DFT results

| Compound | Symmetry | Case | Method | Remark | Result |
|---|---|---|---|---|---|
| orthorhombic Sn3AlZn4Ca2 | C222 | - | r²SCAN | doubtful | DOS near EF (about ±0.2 eV) 0.214 states/eV per atom |
| ZrMoCN | R3m | at 6 GPa | r²SCAN | - | relative volume change -2.015 % |
| KAu2As | Cmcm | - | PET-MAD-S 1.6+D3(BJ) (machine-learned potential) | - | volume 27.8 A^3/atom |
| monoclinic Bi4P3Se | Pm | - | PBEsol+D3(BJ) | doubtful: it includes the strain energy of another functional's geometry | E_f -0.01 eV/atom |
| trigonal Sn4InNi2Au | P-3m1 | - | PBEsol | - | computed energy gap 0.00 eV |
| TiCuPt3Al | Amm2 | - | MACE-MPA-0 (machine-learned potential) | - | volume 14.9 A^3/atom |
| monoclinic Ca2GeS4 | P2_1/m | - | PBEsol | - | E_f -1.38 eV/atom |
| trigonal LaBaO6I | P312 | - | PBEsol | - | mass density 5.253 g cm⁻³; nearest-neighbor distance averaged over all atoms 2.045 Å; unit-cell parameter a 5.844 Å; c lattice constant 5.335 Å; average nearest-neighbor distance at the 6-coordinate La site 2.393 Å |
| monoclinic HfH4 | C2/c | at 2 GPa | LDA | doubtful | volume 6.0 A^3/atom |
| monoclinic Nb2PtSe6 | C2/m | +0.8% biaxial strain in the (010) plane | rev-vdW-DF2 | - | DOS near EF (about ±0.2 eV) 0.212 states/eV per atom; energy relative to the unstrained structure 0.748 meV per atom; average in-plane normal stress (+ tensile, − compressive) 0.794 GPa |
| monoclinic Ni2MnRhSe8 | C2/m | at 4 GPa | rVV10 | not the ground state | DOS near EF (about ±0.4 eV) 0.472 states/eV per atom; DOS spin polarization near EF -10.70 %; maximum atom-resolved spin moment 2.720 μ_B |
| TaMoAuAl5 | Pmm2 | - | HSE06 | - | computed energy gap 0.00 eV |
| cubic Co6TaTi | Fm-3m | - | HSE06 | - | DOS near EF (about ±0.2 eV) 0.210 states/eV per atom |
| tetragonal Ga2InY2Sb5 | I4mm | - | r²SCAN | - | mass density 6.258 g cm⁻³; nearest-neighbor distance averaged over all atoms 2.911 Å; unit-cell parameter a 4.279 Å; c lattice constant 30.16 Å; first-shell ⟨d⟩ at the Sb site 3.006 Å |
| Zn3Se2S | Pm | - | PET-OMAD-S (machine-learned potential) | - | E_f -0.72 eV/atom |
| trigonal Mo2ZrSiC4 | P3m1 | +0.5% biaxial strain in the (11-20) plane | PET-OMAD-S (machine-learned potential) | - | volume 12.8 A^3/atom |
| Ag8Al | C2/m | - | PET-OMat-S (machine-learned potential) | without LO-TO splitting | highest phonon wavenumber at q = 0 (without LO–TO splitting) 173 1/cm |
| orthorhombic RuAu3F7 | Imm2 | - | PBEsol | - | volume 16.1 A^3/atom |
| Co2Ni2Cu3 | Imm2 | at 4 GPa | PET-OMat-S (machine-learned potential) | - | volume 11.0 A^3/atom |
| Mg5Zn3 | Cmmm | on the lattice of Mg5Au3 | r²SCAN | - | DOS near EF (about ±0.2 eV) 0.318 states/eV per atom |
| MgTiO3 | R32 | R32 order with 12% unlike pairs | WC | doubtful: it includes the strain energy of another functional's geometry | energy relative to the R-3 ordering with 25% unlike pairs 186.4 meV per atom |
| tetragonal Au3Ni12Co | P4/mmm | - | HSE06 | doubtful: the cell isn't fully relaxed | E_f -0.03 eV/atom |
| trigonal AlRuKH6 | P312 | - | GW (G0W0@r2SCAN) | - | computed minimum direct band gap 3.636 eV |
| tetragonal HfKCs2OF5 | I4mm | - | SevenNet-l3i5+D3(BJ) (machine-learned potential) | - | volume 20.3 A^3/atom |
| cubic InPd2Mn | Fm-3m | +3% biaxial strain in the (001) plane | r²SCAN | - | average in-plane normal stress (+ tensile, − compressive) 1.753 GPa |
| tetragonal ordered Mg0.6Hg0.4Te | I-4m2 | - | mTASK | - | harmonic mean of the directional hole effective masses 0.444 m_e |
| tetragonal AlB4N5 | I-4m2 | -0.5% biaxial strain in the (100) plane | LDA | - | harmonic mean of the directional hole effective masses 0.995 m_e |
| tetragonal Ir2Nb5Ti | P-4m2 | - | N12 | - | volume 16.5 A^3/atom |
| MnPb4 | Fmmm | - | r²SCAN | not the ground state; doubtful: the average over energy may be far from the value at the Fermi level itself, and can even change the other way | DOS near EF (about ±0.4 eV) 0.580 states/eV per atom |
| orthorhombic ordered In0.5Al3.5NP3 | Pmm2 | - | PET-OMAD-S (machine-learned potential) | - | G_VRH 45.36 GPa; polycrystalline Young's modulus (Hill) 116.7 GPa; Poisson's ratio (Voigt–Reuss–Hill average) 0.286; Vickers hardness (empirical model) 6.850 GPa; polycrystalline P-wave velocity 7.122 km/s; transverse acoustic velocity vT in polycrystalline form 3.898 km/s |
| hexagonal SnIn3 | P6_3/mmc | - | revTPSS | - | volume 25.6 A^3/atom |
| tetragonal AlCu3S4 | I-42m | - | MACE-MPA-0 (machine-learned potential) | - | G_VRH 24.94 GPa; polycrystalline Young's modulus (Hill) 67.43 GPa; elastic modulus C11 93.72 GPa; elastic modulus C12 66.77 GPa; elastic modulus C13 67.09 GPa; elastic modulus C33 94.43 GPa |